DFT results

At the r²SCAN level, a neutral oxygen monovacancy (V_O) (site 1 of 2) in YSi₂TaO₈ (space group I4̄, No. 82) (24 atoms per supercell, pure elements as reference) shows an E_f of 6.07 eV. At the GGA-PBE level, Cs2AgBi (space group Cmcm) shows an atomic volume of 46.1 Å³ per atom. According to GGA-PBE, the (110) surface of zinc-blende GaN (space group F-43m) (8.0 Å film) has an electron affinity of 4.32 eV. Experiment gives GaN (P63mc) an electron affinity of 4.1 eV. According to GGA-PBE, a neutral silicon monovacancy (V_Si) (site 2 of 3) in Si₅C₂Ge₃ (space group C2, No. 5) (30 atoms per supercell, pure elements as reference) has an E_f of 1.90 eV.